First-principles data

When rubidium hexafluoromanganate(IV) (space group Fm-3m, no. 225) is calculated with r2SCAN+U+rVV10 (remark: the magnetic order is undecided), the largest local moment is 2.50 Bohr magnetons, the net magnetization is 0.24 T and the energy by which FM order is favored over the best competing order is 0.0 meV per magnetic atom.